Computed values

Task: estimate the r2SCAN+rVV10 result for the (110) face of K3TiMn2P3S in Cm, no. 8 (remark: may be polar).
Answer: surface energy per unit area 0.7 J/m²

Task: estimate the r2SCAN+rVV10 result for PtWSe3 in Pm.
Answer: ρ 9.35 g/cc, decomposition energy (negative if stable) 318 meV per atom, crystal binding energy relative to isolated atoms 4.73 eV atom⁻¹ and total DOS at the Fermi energy 0.17 per eV per atom

Q: What does r2SCAN+rVV10 give for the (102) face of AgAuNb4Br4F24 in P-1, no. 2?
A: The surface energy per unit area is 0.1 J/m².

Task: estimate the DFT-r2SCAN result for MgTaN2 in Pnnm, no. 58 (no spin).
Answer: cell volume per atom 10 Å³/atom

Task: estimate the DFT-r2SCAN result for Y4Co19Ir in Immm, no. 71.
Answer: computed band gap E_g 0.0 eV

Q: What does r2SCAN+U give for ZnCoB2O5 in P-1, no. 2?
A: The ρ is 4.29 g/cc.

Task: estimate the DFT-r2SCAN result for Y2Fe3CoSi4 in P-4m2, no. 115 (remark: the magnetic order is undecided).
Answer: net magnetic moment μ 0.5 μB/atom

Q: What does DFT-r2SCAN give for V4Fe8Ga3Si in Pm-3m, no. 221?
A: The G is 103 GPa and the elastic modulus (E) is 254 GPa.

Q: What does r2SCAN+U give for CuAuCrO5 in Pnma?
A: The computed band gap E_g is 0.7 eV.

Task: estimate the r2SCAN+rVV10 result for NbPdS3 in Pm, no. 6 (remark: the magnetic order is undecided).
Answer: largest atomic magnetic moment 0.44 Bohr magnetons, saturation magnetic polarisation J_s 0.02 T, magnitude of the spin polarisation of the Fermi-level density of states 12 % and energy gain of the FM state over the most stable alternative spin configuration -1 meV per magnetic atom

Task: estimate the DFT-r2SCAN result for HfVZn2 in Pmn21, no. 31.
Answer: largest atomic magnetic moment 2.39 Bohr magnetons, saturation magnetic polarisation J_s 0.00 T, magnitude of the spin polarisation of the Fermi-level density of states 0.00 % and energy gain of the FM state over the most stable alternative spin configuration -11 meV per magnetic atom

Q: What does DFT-r2SCAN give for LiNbO3-type FeInO3?
A: The ρ is 6.43 g/cc, the decomposition energy (negative if stable) is 48 meV per atom and the crystal binding energy relative to isolated atoms is 4.84 eV atom⁻¹.